Calculated properties

PBEsol on HSE06 geometries run on zinc-blende GaAs in F-43m, Ir on Ga's site, charge +1, spin 1/2, about C3v symmetry, nucleus: As with 4 Ga at 2.45 to 2.46 Å, 6.22 Å from the atom with the most spin, mean of 3 alike (remark: sensitive to the k-mesh; rough, as it's sensitive to the k-mesh) finished: quadrupole coupling eQVzz/h of ⁷⁵As = 10.7 MHz